Calculated properties

single V atom on S-deficient freestanding monolayer 1T-HfS2, one S atom removed from the top surface, deposited from above, final relaxed position, 47 atoms in the periodic sheet | HSE06+rVV10 on r2SCAN+rVV10 geometries (remark: the spin state depends on the k-mesh) | ε_HOMO relative to E_vac on the atom's side -4.77 eV | LUMO energy relative to the vacuum level on the atom's side -4.45 eV
single Ta adatom on free-standing monolayer h-BN with one B monovacancy under 6% biaxial tensile strain, landing site, 71 atoms in the sheet supercell | r2SCAN+rVV10 | ε_HOMO relative to E_vac on the atom's side -3.56 eV | LUMO energy relative to the vacuum level on the atom's side -2.12 eV
single Fe atom on free-standing ML 1H-WS2 with one empty S column, landing site, 79 atoms in the sheet supercell | r2SCAN+rVV10 | ε_HOMO relative to E_vac on the atom's side -4.74 eV | LUMO energy relative to the vacuum level on the atom's side -4.25 eV
Bi adatom on a free-standing 1H-WS2 monolayer with two neighbouring V_S2 column vacancies, top and bottom S missing in each, landing site, 77 atoms in the sheet supercell | r2SCAN+rVV10 | ε_HOMO relative to E_vac on the atom's side -5.55 eV | LUMO energy relative to the vacuum level on the atom's side -5.15 eV
one V atom on a free-standing octahedral (1T) HfSe2 monolayer missing one Se atom from the upper face and a nearest Se atom from the lower face, landing site, 46 atoms in the sheet supercell | HSE06+rVV10 on r2SCAN+rVV10 geometries (remark: the spin state depends on the k-mesh) | ε_HOMO relative to E_vac on the atom's side -4.78 eV | LUMO energy relative to the vacuum level on the atom's side -4.48 eV
one W atom on unsupported monolayer h-BN with one missing B atom, landing site, 71 atoms in the sheet supercell | r2SCAN+rVV10 | ε_HOMO relative to E_vac on the atom's side -4.06 eV | LUMO energy relative to the vacuum level on the atom's side -1.99 eV
single Cu atom on S-deficient freestanding monolayer 1H-WS2, one S atom removed from the top surface, deposited from above, final relaxed position, 80 atoms in the periodic sheet | HSE06+rVV10 on r2SCAN+rVV10 geometries | ε_HOMO relative to E_vac on the atom's side -5.16 eV | LUMO energy relative to the vacuum level on the atom's side -4.29 eV
isolated Li atom on a suspended pristine 1T-ZrS2 monolayer, landing site, 48 atoms in the sheet supercell | r2SCAN+rVV10 (remark: the spin state depends on the k-mesh) | ε_HOMO relative to E_vac on the atom's side -4.92 eV | LUMO energy relative to the vacuum level on the atom's side -4.84 eV
one Cr atom on free-standing monolayer h-BN with a four-atom hole (one N and its three neighbours), where it lands, in a periodic sheet of 68 atoms | HSE06+rVV10 on r2SCAN+rVV10 geometries | ε_HOMO relative to E_vac on the atom's side -6.46 eV | LUMO energy relative to the vacuum level on the atom's side -5.38 eV
one Ni atom on unsupported monolayer h-BN with one missing B atom, landing site, 71 atoms in the sheet supercell | HSE06+rVV10 on r2SCAN+rVV10 geometries | ε_HOMO relative to E_vac on the atom's side -6.07 eV | LUMO energy relative to the vacuum level on the atom's side -4.27 eV
single K atom on S-deficient freestanding monolayer 1T-HfS2, one S atom removed from the top surface, deposited from above, final relaxed position, 47 atoms in the periodic sheet | r2SCAN+rVV10 | ε_HOMO relative to E_vac on the atom's side -4.14 eV | LUMO energy relative to the vacuum level on the atom's side -4.06 eV
one Mg atom on a perfect GaSe monolayer without a substrate, landing site, 64 atoms in the sheet supercell | HSE06+rVV10 on r2SCAN+rVV10 geometries | ε_HOMO relative to E_vac on the atom's side -4.84 eV | LUMO energy relative to the vacuum level on the atom's side -3.35 eV
one Cd atom on free-standing monolayer h-BN with a single B vacancy, where it lands, in a periodic sheet of 71 atoms | HSE06+rVV10 on r2SCAN+rVV10 geometries | ε_HOMO relative to E_vac on the atom's side -5.52 eV | LUMO energy relative to the vacuum level on the atom's side -4.46 eV
Pt single atom + V_S(top) in free-standing GaS monolayer, deposited from above, final relaxed position, 63 atoms in the periodic sheet | HSE06+rVV10 on r2SCAN+rVV10 geometries | ε_HOMO relative to E_vac on the atom's side -6.71 eV | LUMO energy relative to the vacuum level on the atom's side -3.57 eV
lone W atom on a free-standing 1H-MoS2 sheet, one layer thick, with Nb substituting for one Mo, landing site, 81 atoms in the sheet supercell | HSE06+rVV10 on r2SCAN+rVV10 geometries | ε_HOMO relative to E_vac on the atom's side -5.22 eV | LUMO energy relative to the vacuum level on the atom's side -4.27 eV
one In atom on free-standing monolayer 1H-MoS2 with three empty S columns about one ring, where it lands, in a periodic sheet of 75 atoms | HSE06+rVV10 on r2SCAN+rVV10 geometries | ε_HOMO relative to E_vac on the atom's side -5.75 eV | LUMO energy relative to the vacuum level on the atom's side -5.06 eV
one Ag atom on unsupported monolayer h-BN with one missing B atom, landing site, 71 atoms in the sheet supercell | HSE06+rVV10 on r2SCAN+rVV10 geometries | ε_HOMO relative to E_vac on the atom's side -6.18 eV | LUMO energy relative to the vacuum level on the atom's side -3.70 eV
single Au adatom on a free-standing pristine 1H-WS2 monolayer, landing site, 81 atoms in the sheet supercell | r2SCAN+rVV10 | ε_HOMO relative to E_vac on the atom's side -5.20 eV | LUMO energy relative to the vacuum level on the atom's side -4.30 eV
one Hf atom on unsupported monolayer h-BN with one missing N atom, deposited from above, final relaxed position, 71 atoms in the periodic sheet | HSE06+rVV10 on r2SCAN+rVV10 geometries | ε_HOMO relative to E_vac on the atom's side -4.25 eV | LUMO energy relative to the vacuum level on the atom's side -2.77 eV
isolated Au atom on a suspended pristine 1T-PtS2 monolayer, landing site, 48 atoms in the sheet supercell | r2SCAN+rVV10 (remark: the spin state depends on the k-mesh) | ε_HOMO relative to E_vac on the atom's side -5.44 eV | LUMO energy relative to the vacuum level on the atom's side -5.12 eV
one Sn atom on free-standing pristine monolayer 1H-MoS2, where it lands, in a periodic sheet of 81 atoms | r2SCAN+rVV10 | ε_HOMO relative to E_vac on the atom's side -4.80 eV | LUMO energy relative to the vacuum level on the atom's side -4.25 eV
one Cs atom on free-standing monolayer 1H-WSe2 with one Se vacancy in the upper face, where it lands from above, in a periodic sheet of 80 atoms | HSE06+rVV10 on r2SCAN+rVV10 geometries | ε_HOMO relative to E_vac on the atom's side -4.12 eV | LUMO energy relative to the vacuum level on the atom's side -3.02 eV
lone hafnium adatom on suspended monolayer 1H-WS2 with one W vacancy and its entire first S coordination shell of six atoms also vacant, landing site, 74 atoms in the sheet supercell | HSE06+rVV10 on r2SCAN+rVV10 geometries | ε_HOMO relative to E_vac on the atom's side -5.75 eV | LUMO energy relative to the vacuum level on the atom's side -5.29 eV
single Ir atom on free-standing monolayer 1H-MoSe2 with a V_MoSe3 vacancy complex (one Mo and three neighbouring Se, cut from the upper face), deposited from above, final relaxed position, 77 atoms in the periodic sheet | HSE06+rVV10 on r2SCAN+rVV10 geometries | ε_HOMO relative to E_vac on the atom's side -5.60 eV | LUMO energy relative to the vacuum level on the atom's side -4.62 eV
one V atom on free-standing monolayer h-BN with a single B vacancy, where it lands, in a periodic sheet of 71 atoms | r2SCAN+rVV10 | ε_HOMO relative to E_vac on the atom's side -4.15 eV | LUMO energy relative to the vacuum level on the atom's side -3.25 eV
lone Pt atom on a free-standing 1H-MoS2 sheet, one layer thick, with Nb substituting for one Mo, landing site, 81 atoms in the sheet supercell | HSE06+rVV10 on r2SCAN+rVV10 geometries | ε_HOMO relative to E_vac on the atom's side -6.11 eV | LUMO energy relative to the vacuum level on the atom's side -5.49 eV
Ag adatom on a free-standing 1H-WS2 monolayer with two neighbouring V_S2 column vacancies, top and bottom S missing in each, landing site, 77 atoms in the sheet supercell | r2SCAN+rVV10 | ε_HOMO relative to E_vac on the atom's side -5.15 eV | LUMO energy relative to the vacuum level on the atom's side -4.73 eV
one Pd atom on free-standing monolayer 1T-ZrS2 with two S vacancies, one in each face and as close as they can be, where it lands, in a periodic sheet of 46 atoms | HSE06+rVV10 on r2SCAN+rVV10 geometries | ε_HOMO relative to E_vac on the atom's side -5.19 eV | LUMO energy relative to the vacuum level on the atom's side -4.89 eV
one W atom on free-standing monolayer 1H-WS2 with O in place of one S of the upper face, where it lands from above, in a periodic sheet of 81 atoms | HSE06+rVV10 on r2SCAN+rVV10 geometries | ε_HOMO relative to E_vac on the atom's side -4.80 eV | LUMO energy relative to the vacuum level on the atom's side -4.01 eV
lone ruthenium adatom on suspended monolayer 1H-MoS2 with one Mo vacancy and its entire first S coordination shell of six atoms also vacant, landing site, 74 atoms in the sheet supercell | r2SCAN+rVV10 | ε_HOMO relative to E_vac on the atom's side -5.82 eV | LUMO energy relative to the vacuum level on the atom's side -5.54 eV
lone hafnium adatom on suspended monolayer 1H-MoS2 with one Mo vacancy and its entire first S coordination shell of six atoms also vacant, landing site, 74 atoms in the sheet supercell | HSE06+rVV10 on r2SCAN+rVV10 geometries | ε_HOMO relative to E_vac on the atom's side -6.08 eV | LUMO energy relative to the vacuum level on the atom's side -5.53 eV
one Mo atom on free-standing monolayer InSe with one Se vacancy in the upper face, where it lands from above, in a periodic sheet of 63 atoms | HSE06+rVV10 on r2SCAN+rVV10 geometries | ε_HOMO relative to E_vac on the atom's side -5.65 eV | LUMO energy relative to the vacuum level on the atom's side -4.29 eV